Ba8Zr7TaO24 (Pm-3m); r2SCAN0; maximum local magnetic moment: 0.15 μ_B; volume magnetization μ_0M: 0.02 T
Ti3Se4 (C2/m); r2SCAN+rVV10 (remark: the magnetic order is undecided); maximum local magnetic moment: 0.73 μ_B; volume magnetization μ_0M: 0.00 T; Fermi-level spin polarization magnitude: 0.00 %